Simulation summary

With r2SCAN ΔSCF on r2SCAN+rVV10 geometries, we obtain for a surface Ru atom (bonded to H and 9 Ru; level with the adsorbate-free surface's top heavy atom) beside intact adsorbed SiH2(NEt2)2 on bare Ru(0001) slab (coverage 0.63 per nm²) (remark: its lab check passed, but had no case like this; at best metastable, as a reacted form is lower) an E_B(Ru 3d5/2) (E_F = 0, calibrated to one experimental line) of 279.66 eV, a binding energy offset of the ruthenium 3d5/2 photoemission peak from the substrate's own peak of -0.33 eV, an initial-state Ru 3d5/2 chemical shift referenced to the substrate signal of -0.28 eV and a final-state component of the Ru 3d5/2 CLS (referenced to the substrate line) of -0.05 eV.